First-principles data

As measured, bulk HfO2 (phase not stated) has a smallest direct gap of 5.9 eV. Within HSE12, the orthorhombic HfO2(100) surface [Pmn21, orthorhombic] (8.5 Å thick) is found to have a calculated direct band gap of 4.883 eV. Within r²SCAN+D3(BJ)-ATM, the tetragonal ordered Cd0.5Hg0.5Te(110) surface [I-42d, tetragonal] (11.5 Å thick) is found to have a surface energy γ of 0.3 J/m². Within r2SCAN meta-GGA, the (100) surface of Fe3PtNi2 [Pmma] (7.3 Å film) (remark: doubtful: it includes the strain energy of another functional's geometry) is found to have a surface energy γ of 2.4 J/m². the orthorhombic BaMg5Pt2(010) surface [Immm, orthorhombic] (8.2 Å thick) was studied in HSE06 hybrid DFT (remark: doubtful), where its electronic density of states near the Fermi level (within about 0.2 eV) equals 0.417 states/eV per atom. Within r2SCAN meta-GGA, the (10-11) surface of ScPt3Ga3 [R-3] (11.0 Å film) is found to have a surface energy γ of 1.4 J/m². Within HSE06 hybrid DFT, S substituting for Sb in CdGaSbSe [R3m] (1 in 13) is found to have a calculated largest energy gap near the Fermi level of 0.786 eV and a calculated electronic gap between occupied and empty levels of 0.000 eV. Within DFT-LDA, zinc-site cadmium in tetragonal Mg2ZnO3 [P4/mmm, tetragonal] (site fraction 1/8) (remark: doubtful: it includes the strain energy of another functional's geometry) is found to have a substitution energy E_sub of 1.5 eV. SnHg3S4 [P-43m] was studied in PET-OMat-S (machine-learned potential), where its V/N equals 29 Å3/atom. the trigonal KLiMnCl6(11-20) surface [P312, trigonal] (6.2 Å thick) was studied in DFT (PBEsol), where its VBM depth below vacuum equals 7.2 eV. Within r2SCAN meta-GGA, hafnium-site scandium in hexagonal HfPtGa [P-62c, hexagonal] (site fraction 1/12) is found to have a substitution energy E_sub of -0.5 eV. Within HISS+SOC, tetragonal Sr2RhAuN [P4/mmm, tetragonal] is found to have a V/N of 22 Å3/atom. Within r²SCAN+rVV10, orthorhombic LuScMn4C4 [F222, orthorhombic] is found to have a formation enthalpy of -0.3 eV/atom. the hexagonal LaNiSb(11-20) surface [P63/mmc, hexagonal] (10.9 Å thick) was studied in MS-PBEl, where its electronic density of states near the Fermi level (within about 0.2 eV) equals 0.266 states/eV per atom. tetragonal Sr2AuZn4Sn3 [P-4m2, tetragonal] was studied in r2SCAN meta-GGA, where its electronic density of states near the Fermi level (within about 0.4 eV) equals 0.319 states/eV per atom. Nitrogen-site sulfur (next to 4 Cr, 1 Mo and 1 Ta) in tetragonal TaMo2CrN2 [P4mm, tetragonal] (site fraction 1/8) was studied in PBEsol+DMFT, where its largest screened d-shell local moment in the paramagnetic phase equals 2.558 μB and its largest instantaneous d-shell magnetic moment equals 3.018 μB. cubic BaRa3F8 [Pm-3m, cubic] was studied in HISS, where its hole effective mass m_h* harmonically averaged over directions equals 2.968 m_e, its polycrystalline shear modulus in the Voigt-Reuss-Hill approximation equals 24.36 GPa, its isotropic Young's modulus in the Voigt–Reuss–Hill (VRH) scheme equals 63.94 GPa, its maximum zone-centre phonon frequency ω_max of the modelled cell equals 314.0 cm^-1, its E_mix (ref. RaF2 and BaF2, both Fm-3m) equals 2.319 meV per atom and its Poisson's ratio (Voigt–Reuss–Hill average) equals 0.313.